First-principles data

Task: estimate the DFT (r2SCAN) result for ordered Hg₀.₅Zn₀.₅Se₀.₅Te₀.₅ (Pmn2₁) (under uniaxial strain of +1% in the [100] direction, other dimensions fixed).
Answer: mean distance to the nearest neighbour 2.574 Å, shortest distance from Hg to its first shell of neighbours 2.693 Å and longest distance from Hg to its first shell of neighbours 2.821 Å